LAK ΔSCF on r2SCAN geometries gives an O atom (neighbours Ga at 1.83 Å (which has 4 O), Zn at 1.92 Å (4 O), Zn at 1.92 Å (4 O); 3.5 Å from the defect) at an O vacancy (charge 0; the missing O was bonded to 2 In and 1 Ga; nearest metals Ga at 1.6 Å, In at 1.7 Å, In at 2.2 Å, Zn at 2.7 Å and Ga at 2.7 Å) in amorphous mixed oxide of indium, gallium and zinc in the atomic proportions 1:3:2 (remark: not checked against measurements; a learned potential made the glass) an O 1s chemical shift in binding energy, referenced to the average of all O sites in the defect-free film of -0.34 eV.